DFT results

Crystal	Space group	Functional	Remark	Formation energy [eV/atom]
Au5CuSn2	Pmm2	GGA-PBE	doubtful: it includes the strain energy of another functional's geometry	0.0
Mn2Ag4GaSn	R-3m	GGA-PBE	-	0.1
LiAlCo4Se8	F-43m	r²SCAN	-	-0.6
CoCu2	Fm-3m	SCAN	-	0.5
Dy2Fe2AlGe4	Cmce	GGA-PBE	-	-0.4
Ga7P4Sb3	Cm	PET-MAD-S 1.6 (machine-learned potential)	-	-0.3
B3Al3N5P	P3m1	LDA	doubtful: it includes the strain energy of another functional's geometry	-1.0
GeSi2N4	Pm	GGA-PBE	-	-0.7
CdBe2Te3	C222	PET-OMat-S (machine-learned potential)	-	-0.2
CsAsTe2	P4/mbm	LDA	doubtful: it includes the strain energy of another functional's geometry	-0.2
PbSi5N8	Pm	PET-MAD-S 1.6 (machine-learned potential)	-	-0.8
CdAl2S4	I-4	LDA	-	-1.1